First-principles data

Q: What does r2SCAN+rVV10 give for Bi₂CuO₄Br (P4/mbm, #127)?
A: The computed direct band gap is 1.07 eV.

Q: What does r2SCAN+rVV10 give for ZnIn₂P₂ (P6̄m2, #187)?
A: The mass density is 4.37 g/cm³, the E_hull (compound itself excluded from the hull) is 139 meV per atom and the cohesive energy E_c is 2.96 eV atom⁻¹.